Computed values

Calculations on a Zn atom (bonded to 3 O and 1 H; to 4 O without the defect; 1.77 Å from the defect) at an O vacancy holding one H (charge +1; as H on metal; the missing O was bonded to 1 In, 1 Ga and 2 Zn; nearest metals Ga at 1.9 Å, Zn at 2.0 Å, In at 2.3 Å, Zn at 2.6 Å and Ga at 3.5 Å) in InGaZnO$_4$ in a low-density amorphous state at 5.53 g/cm³ with r2SCAN (remark: such values missed their lab check; a learned potential made the glass) yield a QCC C_Q for Zn-67 of 19.9 MHz and an asymmetry parameter η of the electric field gradient tensor of 0.53.